crystal & system & method & remark & shortest bond length Ru-Al [Å] & longest bond length Ru-Al [Å] & shortest bond length Ru-Ru [Å] & longest bond length Ru-Ru [Å] & bond length Ru-C (to the adsorbate) [Å] \\
\hline
clean RuAl(110) slab & surface Ru atom (bonded to 6 Al and 4 Ru, and to C of the adsorbate; 0.1 Å above the adsorbate-free surface's top heavy atom; one of 2 alike) beside intact adsorbed CF2, coverage 1.00 per nm² & r2SCAN+rVV10 & at best metastable, as a reacted form is lower & 2.60 & 2.72 & 2.92 & 3.04 & 2.03 \\